First-principles data

| compound | case | method | mean length of the stretching bonds [Å] |
|---|---|---|---|
| α-cristobalite SiO2(101) with 4.9 single silanols per nm² | band of the Si-O stretch of OH bonded to Si (the higher in wavenumber of 2 such; one mode per cell) at the reacting site before the step Zn-O-H* + Hf(NMe2)4 → Zn-O-Hf(NMe2)3* + HNMe2 (earlier: ZnMe2 binds at O-H and loses Me as CH4, then H2O replaces the grafted group's Me with OH, releasing CH4), 1.6 nm² cell | rev-vdW-DF2 | 1.623 |